DFT results

Q: What does DFT-HSE06 give for a neutral Se vacancy (next to 1 Pt and 2 Sn) in a sheet of Sn2PtS4Se2 (27-atom cell) (remark: doubtful)?
A: The CBM depth below vacuum is 4.66 eV.

Task: estimate the DFT-PBEsol result for vanadium at the zirconium position in a sheet of Hf2ZrS4Se2 (1 in 4).
Answer: total magnetization of the cell 1 μ_B and largest atomic spin magnetic moment 0.913 μ_B

Task: estimate the DFT-r2SCAN result for MnNiZn4Cd2 (P4/mmm).
Answer: density of electronic states g(E) within roughly 0.4 eV on either side of the Fermi level 0.342 states/eV per atom, degree of spin polarisation around EF -13.63 % and largest atomic spin magnetic moment 3.698 μ_B

Q: What does rVV10 give for a two-dimensional crystal of zirconium(I) chloride (ZrCl) (P-3m1) (3 layers)?
A: The work function φ is 4.68 eV.

Task: estimate the DFT-PBEsol result for Au2SiO3 (Cc).
Answer: effective mass of electrons 0.91 m₀

Task: estimate the DFT-r2SCAN result for the Ag3BrI2(010) surface (Imm2) (20.2 Å film).
Answer: ionization potential 6.09 eV

Q: What does WC give for Cs6BiSbTe6 (R3m)?
A: The calculated VBM–CBM gap is 1.08 eV.

Task: estimate the DFT-HSE06 result for VMo2CrO6 (R3) (remark: doubtful: the cells may be in different spin or electronic states, so their differences needn't come from the stated change).
Answer: calculated largest spacing between adjacent energy levels near the Fermi level 0.967 eV, calculated energy of the lowest unoccupied state relative to the highest occupied state 0.967 eV and largest atomic spin magnetic moment 2.563 μ_B